Simulation summary

| compound | space group | case | functional | remark | transverse Lorentz-force magnetoresistance Δρ/ρ (mean over three axes, B × MFP = 100 T nm) [%] | transverse Lorentz-force magnetoresistance Δρ/ρ (mean over three axes, B × MFP = 1000 T nm) [%] | orbital contribution to the longitudinal magnetoresistance at Bλ = 100 T nm, averaged over x, y and z [%] | orbital contribution to the longitudinal magnetoresistance at Bλ = 1000 T nm, averaged over x, y and z [%] |
|---|---|---|---|---|---|---|---|---|
| Bi2Ir2O7 | Fd-3m | r2SCAN structure | r²SCAN + Boltzmann transport with a constant mean free path | not checked against measurements | 1.5 | 20 | 0.38 | 8.4 |
| Sc5Si3 | P63/mcm | r2SCAN lattice parameters and atomic positions | LAK + Boltzmann transport with a constant mean free path | not checked against measurements | 2.6 | 47 | 1.0 | 14 |
| Zr5Sn3P | P63/mcm | r2SCAN structure | HSE06 + Boltzmann transport with a constant mean free path | not checked against measurements | 4.7 | 95 | 2.2 | 27 |
| TaBe12 | I4/mmm | r2SCAN lattice parameters and atomic positions | PBEsol + Boltzmann transport with a constant mean free path | not checked against measurements | 2.5 | 48 | 1.2 | 27 |
| B20 RhSn | - | r2SCAN lattice parameters and atomic positions | r²SCAN+SOC + Boltzmann transport with a constant mean free path | not checked against measurements | 3.1 | 110 | 0.51 | 7.4 |
| Ca5Au2 | C2/c | r²SCAN geometry, b < c < a setting | r²SCAN + Boltzmann transport with a constant mean free path | not checked against measurements | 4.7 | 93 | 3.0 | 48 |
| SrHgPb | P63mc | r2SCAN lattice parameters and atomic positions | PBEsol + Boltzmann transport with a constant mean free path | not checked against measurements | 4.5 | 140 | 1.7 | 22 |
| BaHg | Pm-3m | r2SCAN lattice parameters and atomic positions | PBEsol + Boltzmann transport with a constant mean free path | not checked against measurements | 0.38 | 24 | 0.069 | 2.9 |
| L12 Al3Lu | Pm-3m | r2SCAN lattice parameters and atomic positions | LAK + Boltzmann transport with a constant mean free path | not checked against measurements | 0.58 | 19 | 0.34 | 12 |
| BaMo3Se3 | P63/m | r2SCAN lattice parameters and atomic positions | PBEsol + Boltzmann transport with a constant mean free path | not checked against measurements | 2.7 | 59 | 1.3 | 23 |
| Zr2Al | I4/mcm | r2SCAN lattice parameters and atomic positions | HSE06 + Boltzmann transport with a constant mean free path | not checked against measurements | 2.9 | 53 | 1.5 | 20 |
| SrCa2In2Ge | Cmcm | crystal structure from r²SCAN, cell edges a, b, c in order of increasing length | r²SCAN + Boltzmann transport with a constant mean free path | not checked against measurements | 0.73 | 30 | 0.38 | 15 |
| Ta3Ge | I-4 | r2SCAN structure | r²SCAN + Boltzmann transport with a constant mean free path | not checked against measurements | 4.7 | 120 | 1.5 | 26 |
| HfPdGa | P-62c | r2SCAN lattice parameters and atomic positions | r²SCAN+SOC + Boltzmann transport with a constant mean free path | not checked against measurements | 2.5 | 63 | 1.2 | 29 |
| LaRe2Si2 | Imma | crystal structure from r²SCAN, cell edges a, b, c in order of increasing length | r²SCAN+SOC + Boltzmann transport with a constant mean free path | not checked against measurements | 1.6 | 57 | 0.67 | 17 |
| ZrNbP | Pnma | r2SCAN structure, axes b < a < c | r²SCAN+SOC + Boltzmann transport with a constant mean free path | not checked against measurements | 4.0 | 91 | 1.2 | 19 |